DFT results

[transition-state theory on rev-vdW-DF2//r2SCAN+rVV10] amorphous SiO2 surface bearing 4.1 OH groups per nm², reaction [C5H13O2Si]* + Ru(tmm)(CO)3 → [C5H13O2Si]Ru(tmm)(CO)2* + CO (Ru(tmm)(CO)3 = tricarbonyl(trimethylenemethane)ruthenium) at a full inhibitor layer of trimethoxy(propyl)silane (bound by Si(nPr)(OMe)3 + H* → SiC5H13O2* + CH4O; 2.8 per nm²), 1.45 nm² supercell, gas pressure 10 Pa (remark: not checked against measurements; an unconfirmed saddle; one patch of a glass that a learned potential made; the separated products may be too high; the slab has a lower form; with estimated vibrations): base-10 logarithm of the per-site net rate in s⁻¹ at 150 °C, assuming no competing reactions = -18.3, base-10 logarithm of the per-site net rate in s⁻¹ at 250 °C, assuming no competing reactions = -15.2, base-10 logarithm of the per-site net rate in s⁻¹ at 350 °C, assuming no competing reactions = -13.0
[r2SCAN ΔSCF on r2SCAN+rVV10 geometries] clean CoSi2(111) with the surface stacking sequence Si/Co/Si, Cl atom (bonded to Si of the surface) of reacted MoCl5 (split into Cl3Mo (on Co and Si), Cl (on Co and Si) and Cl (on Si)), surface coverage 0.91 nm⁻² (remark: its lab check passed, but had no case like this; other products may be lower): Cl 2p3/2 core-level binding energy relative to E_F (calibrated against one experimental peak) = 198.30 eV
[scalar-relativistic PBE0] He + Ar system (two neutral atoms in free space), lowest-energy electronic solution found, vs. two non-interacting atoms (remark: the same calculation in r2SCAN missed its lab check on noble gases' repulsion below 80 eV): interaction potential at an internuclear distance of 0.6 Å = 77.03 eV, interaction potential at an internuclear distance of 0.7 Å = 50.03 eV, interaction potential at an internuclear distance of 0.8 Å = 35.52 eV, interaction potential at an internuclear distance of 0.9 Å = 26.55 eV, interaction potential at an internuclear distance of 1 Å = 19.66 eV, interaction potential at an internuclear distance of 1.1 Å = 14.52 eV
[optB88-vdW//r2SCAN+rVV10] bare ruthenium(0001), reaction Ru(EtCp)2 → C14H17Ru* + H* (by C-H scission; Ru(EtCp)2 = bis(ethylcyclopentadienyl)ruthenium) at a full inhibitor layer of iodoethane (bound by EtI → C2H4* + I* + ½ H2; 2.5 per nm²), simulation cell cross-section 1.57 nm² (remark: not checked against measurements; the inhibitors move aside, over an unknown barrier): transition-state energy relative to the separated reactants = 0.50 eV, activation barrier from the adsorbed state = 1.55 eV, shift of the transition-state energy by the inhibitor, inhibited less uninhibited surface, each at its best site = 2.17 eV, energy change of reaction from isolated reactants to adsorbed products = 0.00 eV
[r²SCAN] amorphous InGaZnO4, O atom (bonded to 1 Ga and 2 Zn; to 1 Ga and 3 Zn without the defect; 2.64 Å from the defect) at an O vacancy holding one H (charge +1; as H on metal; the missing O was bonded to 1 In, 1 Ga and 1 Zn; nearest metals Ga at 1.8 Å, Zn at 2.1 Å, In at 2.4 Å, Zn at 3.0 Å and Ga at 3.5 Å) (remark: not checked against measurements; a learned potential made the glass; includes a lasting rearrangement of the glass; without the cell's charged background, about 0.2 eV higher per unit of positive charge; with the core hole its sign may differ): O 1s binding energy shift in the initial-state approximation, relative to the O mean in the pristine film = 0.15 eV, ΔE_B(O 1s, initial state) with respect to the same site in the defect-free cell = -0.12 eV
[r2SCAN+rVV10] antipolar orthorhombic (Pbca) Hf0.5Zr0.5O2 with Ga on 6.25% of the cation sites and F on 3.12% of the anion sites, stress-free, one quasi-random Hf15Zr15Ga2O62F2 cell: effective CN of Ga = 5.5, average first-shell bond length of Ga = 2.020 angstrom, effective CN of Hf = 6.8, average first-shell bond length of Hf = 2.135 angstrom, effective CN of Zr = 6.8, average first-shell bond length of Zr = 2.143 angstrom
[DFT-LDA] wurtzite AlN with La on 25% of the cation sites, with the dopants filling whole columns along c, stress-free, Al36La12N48 cell (remark: the same calculation in r2SCAN+rVV10 missed its lab check): ε∞ (E ⊥ c) = 6.17, high-frequency relative permittivity ε_∞ along c = 5.91
[PBE0-D3(BJ)//ωB97X-D3(BJ)] gas-phase reaction e + CoO(OH)2 → Co(OH)2 + O⁺ + 2e (remark: not checked against measurements): thermochemical threshold at 0 K = 16.11 eV
[GGA-PBEsol] A15 Mo3Si in Pm-3n (remark: not checked against measurements): product of bulk resistivity and electron mean free path, ρ₀λ, for constant mean free path = 9.61 ×10⁻¹⁶ Ω m²
[r²SCAN] B3-type ZnO with Ca at 25% cation-site occupancy, zero pressure, one Zn36Ca12O48 SQS (remark: not checked against measurements): cell length a = 4.698 angstrom
[r²SCAN] Y/Ga co-doped ZrO2 (3.12/3.12 cat.%, antipolar o-phase, Pbca) with 1.56% of its O sites vacant for charge balance, zero pressure, one Zr30YGaO63 SQS (remark: not checked against measurements): min(a_pc, b_pc, c_pc) = 5.053 angstrom, median of the three pseudocubic lattice parameters = 5.110 angstrom, pseudocubic long-axis length = 5.265 angstrom
[ωB97M-V/SMD//B3LYP-D4] aqueous-phase Si–O bond scission in the SiO2 cluster model Si(OSiH3)F2-OSiH3 by CH3COOH, 1 M etchant, 3 more waters treated explicitly, associative channel (remark: this method missed its lab check; the change with temperature is unreliable): Gibbs free energy of activation ΔG‡ at 80 °C for the greatest climb from the reactants or any previously reached minimum = 88.2 kJ mol⁻¹, common logarithm of the transition-state theory (TST) rate per bond per second in 1 molar etchant at 80 °C = -0.2
[r2SCAN+rVV10] unsupported 6-cation-layer HfO2 (101) slab cleaved from the tetragonal P42/nmc phase, indexed with a = 3.6 Å, b = 3.6 Å, c = 5.2 Å, no adsorbates, Ca-doped in the first cation layer, 1 Ca on Hf sites and 1 O vacancy per 45 Å² cell (remark: not checked against measurements; includes the doped film's leaving its phase): solution energy (taking up rock-salt CaO and giving off monoclinic HfO2) = -2.439 eV per Ca, vacuum-level offset of the doped film minus that of the undoped film (dopant-side face relative to the opposite face) = 1.62 eV
[r²SCAN] Si3N4 in P63/m, beta-Si3N4 lattice, stretched by the same strain along two orthogonal axes in (11-20), thickness free to change: ε_zz at ε_xx = ε_yy = 0.8% = -0.6 %, ε_zz at ε_xx = ε_yy = 2% = -1.4 %, ε_zz at ε_xx = ε_yy = 4% = -2.8 %, ε_zz at ε_xx = ε_yy = 6% = -4.2 %, ε_zz at ε_xx = ε_yy = 8% = -5.6 %, ε_zz at ε_xx = ε_yy = 10% = -7.0 %
[HSE] Be,O-codoped wurtzite Al0.67Sc0.33N with 8.33% of the cation sites occupied by Be and 8.33% of the anion sites by O, zero pressure, one Al28Sc16Be4N44O4 SQS (remark: this method missed its lab check): calculated band gap (counting any defect levels) = 4.23 eV
[HSE06 on r2SCAN+rVV10 geometries] Al-doped monoclinic ZrO2 (P21/c) with Al on 18.8% of cation sites and charge-compensating vacancies on 4.69% of O sites, zero pressure, one Zr26Al6O61 SQS (remark: not checked against measurements; the polar phase is strongly distorted): shift of the highest occupied level from its position in the polar Pca2_1 phase, using anion alignment = 0.01 eV, conduction-band offset relative to the polar Pca21 phase (anion-aligned) = 0.06 eV
[LDA on r2SCAN+rVV10 geometries] 180° ferroelectric domain wall on (100) in tetragonal Pb0.833Ca0.167TiO3, single random configuration of 180 sites (remark: not checked against measurements; may not be converged with the cell's length): average domain wall migration barrier per unit area for a one-step advance of a flat wall = 189 mJ/m²
[r²SCAN] interstitial O in amorphous In-Ga-Zn oxide (In:Ga:Zn = 1:3:2), at a site where it rests at charge 0 as a peroxide ion, with O bonded to Ga at 1.87 Å, Zn at 2.07 Å, and O bonded to In at 2.19 Å, In at 2.25 Å (remark: a learned potential made the glass; not checked against measurements, and a related check on crystals missed; a single hole may be bound too weakly; one site in one model): effective Hubbard correlation energy U of the defect = -0.25 eV
[r²SCAN] Ge (Fd-3m) substitutionally doped with 1.4×10²¹ cm⁻³ In (3.12 at.%), periodically doped with neutral impurities, r2SCAN cell parameters from before doping, excluding SOC, CB edge read at the L point (remark: the same calculation in HSE06 missed its lab check; the band edge that is followed isn't the host's outermost in this method): calculated bandgap shift upon doping, measured between the host-like band edges = -0.098 eV
[rev-vdW-DF2] dissociation AlH2(Me-amd)* → AlH2* + Me-amd* on the Al/Rh-terminated RhAl(110) surface, Me-amd: N,N'-dimethylacetamidinate (remark: this method puts whole depositions too far uphill): reaction energy with each species adsorbed separately = 0.98 eV
[a mean-field microkinetic model on optB88-vdW//rev-vdW-DF2 (worse than guessing on published processes)] thermal ALD of Ir on Ir(211) from Ir(CH2CHCH2)3, then H2, doses: 10 Pa for 2 s then 100 Pa for 10 s, with 5 s purges (remark: this model missed its lab check; every site acts as a step edge in the model; the precursor already loosens a ligand as it lands; the model has no sink for the precursor's carbon, so any that stays limits growth; no sign that the precursor is stable; the window has gaps; near this end, growth that counts as self-limited may still rise with the dose): atomic layer deposition window, upper temperature (scanned 50–400 °C) = 300 °C
[PBE0-D3(BJ)/SMD//B3LYP-D4] the aqueous cleavage of the Ta-O bond of TaO(OH)2-OTaO(OH)2 (a cluster model of Ta2O5) by H2O2 (keeping its O-O bond), 3 further explicit waters, etchant at 1 mol/L, a path on which the metal first binds the new group (remark: this method missed its lab check; the metal has fewer neighbors than in many solids, so may react far more easily than its film; the metal may hold too few waters; ωB97M-V's barriers on metals are below measured ones; forms with a further bridge, which can be much lower, were left out): Gibbs free energy of activation ΔG‡ at 25 °C for the greatest climb from the reactants or any previously reached minimum = 59.0 kJ mol⁻¹, common logarithm of the transition-state theory (TST) rate per bond per second in 1 molar etchant at 25 °C = 2.5
[optB88-vdW//rev-vdW-DF2] SiClI2* → SiClI* + I* on the Si-terminated (10-11) surface of hexagonal MoSi2 (remark: the same calculation in rev-vdW-DF2 missed its lab check; the surface itself rearranges): forward barrier E_a,fwd, referenced to the adsorbed reactant = 0.09 eV
[r2SCAN + harmonic transition-state theory] tantalum aluminum carbide (Ta2AlC) in P63/mmc, interstitial hydrogen diffusion, tunneling neglected, direction not specified (remark: not checked against measurements): deuterium-to-hydrogen diffusivity ratio at 100 °C = 0.95, deuterium-to-hydrogen diffusivity ratio at 400 °C = 0.81, deuterium-to-hydrogen diffusivity ratio at 800 °C = 0.75
[r2SCAN+rVV10] cation-anion co-doped HfO2 (La on 6.25% of metal sites, F on 3.12% of anion sites) in the antipolar orthorhombic Pbca phase, zero pressure, one Hf30La2O62F2 SQS: effective CN of La = 7.0, average first-shell bond length of La = 2.366 angstrom, effective CN of Hf = 6.8, average first-shell bond length of Hf = 2.137 angstrom, effective CN of O = 3.4, average first-shell bond length of O = 2.141 angstrom
[ωB97M-V/SMD//B3LYP-D4] reaction in which aqueous acid, as H3O⁺, hydrolyzes the Nb–N bond of a NbO(OH)2-NHNbO(OH)2 cluster mimicking an oxidized niobium nitride surface, 3 additional explicit water molecules, 1 M etchant, hydrolysis (remark: this method missed its lab check; includes the metal's uptake of water; the metal may hold too few waters; forms with a further bridge, which can be much lower, were left out): free energy of the pre-reaction complex with respect to the isolated reactants at 25 °C = -65.1 kJ mol⁻¹, Gibbs free energy change from the separated reactants to the product complex at 25 °C = -101.7 kJ mol⁻¹
[ωB97M-V/SMD//B3LYP-D4] the aqueous cleavage of the Si-O bond of Si(CH2NH2)(OH)2-OSiH3 (a cluster model of a low-k film or a silane's monolayer) by acid hydrolysis with H3O⁺, 3 further explicit waters, etchant at 1 mol/L, associative path (remark: this method missed its lab check): gas-phase electronic contribution to ΔG‡ at 25 °C = 106.5 kJ mol⁻¹, solvation contribution to the Gibbs free energy of activation (implicit solvent, 25 °C) = -47.9 kJ mol⁻¹, ΔZPVE term in ΔG‡ (25 °C) = 3.4 kJ mol⁻¹, thermal enthalpy contribution to the Gibbs free energy of activation at 25 °C = -5.1 kJ mol⁻¹, entropic component of the activation free energy (−TΔS, 25 °C) = 12.6 kJ mol⁻¹
[HSE06-D3(BJ)//r2SCAN+rVV10] hydroxylated monoclinic ZrO2(-111) with 4.5 bridging OH nm⁻², HfCl4 adsorbed on a full inhibitor layer of bis(dimethylamino)dimethylsilane (bound by SiMe2(NMe2)2 + H* → SiC4H12N* + C2H7N; 2.3 per nm²), simulation cell cross-section 1.33 nm² (remark: not checked against measurements; the reference layer relaxed to a lower form): molecular adsorption energy, E(surface + molecule) − E(surface) − E(molecule) = -0.48 eV
[r2SCAN+rVV10] fluorosilicate glass (SiOF) with 7 atomic percent fluorine (model composition Si36F8O68), reaction Si-O + HF → Si-F + H-O of one molecule with one Si-O bond, at the TS for cleavage of one typical Si–O bond (length 1.62 Å, Si–O–Si angle 142°, Si center bound to 4 O, departing O to 2 Si) (remark: the glass is a bond-switching model): imaginary-mode wavenumber with the rest of the host held rigid = 537 cm^-1, r(Si_attacked–O_leaving) = 1.78 angstrom, separation between the Si under attack and the incoming molecule's F = 1.91 angstrom, distance between the F of the molecule and the transferred H = 1.23 angstrom, distance d(O–H) between the leaving and transferred atoms = 1.15 angstrom
[binary-encounter-Bethe (BEB) theory on Hartree-Fock orbitals with an ωB97M-V threshold] gaseous W(CO)4(SMe2), name: tetracarbonyl(dimethyl sulfide)tungsten (remark: not checked against measurements; Hartree-Fock's electronic state may differ from DFT's): total electron impact ionisation cross-section at 50 eV = 23.0 Å², total electron impact ionisation cross-section at 70 eV = 24.8 Å², total electron impact ionisation cross-section at 100 eV = 24.6 Å², total electron impact ionisation cross-section at 200 eV = 20.2 Å², total electron impact ionisation cross-section at 500 eV = 12.1 Å², total electron impact ionisation cross-section at 1000 eV = 7.45 Å²
[ωB97M-V/SMD//B3LYP-D4] the aqueous cleavage of the Si-O bond of Si(OSiH3)(OH)2-OH (a cluster model of SiO2) by HF, 3 further explicit waters, etchant at 1 mol/L, associative path (remark: this method missed its lab check): free energy of the third transition state (Si-O bond breaking) with respect to the isolated reactants at 25 °C = 27.3 kJ mol⁻¹, Gibbs free energy change from the separated reactants to the product complex at 25 °C = -4.5 kJ mol⁻¹
[r2SCAN ΔSCF on r2SCAN+rVV10 geometries] bare InP (110) substrate, C atom (bonded to 3 H and C) of intact adsorbed EtOH, surface coverage 0.68 nm⁻² (remark: not checked against measurements): core-level C 1s binding-energy shift (relative to C bonded to 3 H and C in gaseous EtOH) = -0.48 eV, initial-state part of the C 1s shift (relative to C bonded to 3 H and C in gaseous EtOH) = 0.95 eV, final-state (screening) part of the C 1s shift (relative to C bonded to 3 H and C in gaseous EtOH) = -1.43 eV